{"compound": "NH₃(a) + Cl(a) → NH₂(a) + HCl(a) on CsCl-type RuSi(110) (Ru/Si-terminated)", "method": "rev-vdW-DF2", "remark": "not checked against measurements", "reaction energy with each species adsorbed separately [eV]": 1.20}